We ran RPBE on the orthorhombic Y3Zr2Sn2Sb (100) surface in Cmcm (remark: on the Y side of (100), next to Y and Zr) and found that its final-state energy EFS for CH4 dissociation (adjacent fragments, RPBE) is -0.43 eV.
When the orthorhombic CoGa3 (010) surface in Cmmm is calculated with RPBE (remark: on (010), nearest to Ga), the final-state energy EFS for CH4 dissociation (adjacent fragments, RPBE) is 0.69 eV.